Calculations on a free-standing (001) film of 6 cation layers cut from polar orthorhombic (Pca21) Hf0.5Zr0.5O2 (polar axis c, Hf and Zr in alternate planes, 1×2 cell, with 2 × (OH⁻ added on the positive face and H⁺ added on the negative face), doped with 2 Sc for Hf and 1 O vacancy per 53 Å² cell, dopants in the outermost cation layer at the polarization's negative face) with r²SCAN+rVV10 (remark: not checked against measurements; sensitive to the arrangement of H) yield a vacuum-level offset of the doped film minus that of the undoped film (positively polarized surface relative to negatively polarized surface) of 0.07 eV.

With r²SCAN+rVV10, we obtain for an isolated slab with 6 metal-atom layers built from bulk ferroelectric Pca21 ZrO$_2$ in the (111) orientation (polarization along c, 1 OH⁻ added on the face P points toward and 1 H⁺ on the face it points away from, 2 La replacing Zr with 1 O vacancy per 46 Å² cell, dopants in the first cation layer of the face P points away from) (remark: not checked against measurements; includes a lasting rearrangement of the host; sensitive to the arrangement of H) a vacuum-level offset of the doped film minus that of the undoped film (positively polarized surface relative to negatively polarized surface) of 0.59 eV.

Calculations on a freestanding (001)-oriented monoclinic Hf$_{0.5}$Zr$_{0.5}$O$_2$ (P21/c) thin film with a thickness of 6 cation layers (alternate Hf and Zr planes, 2×1 cell, no passivation, 2 Dy for Hf and 1 V_O per 53 Å² of cell area, dopants in the innermost layers) with LDA on r²SCAN+rVV10 geometries (remark: not checked against measurements; its sign can depend on which middle layer the dopants took) yield a vacuum-level step of the doped film minus that of the undoped film (each as the originally higher-level face minus the other) of -0.57 eV.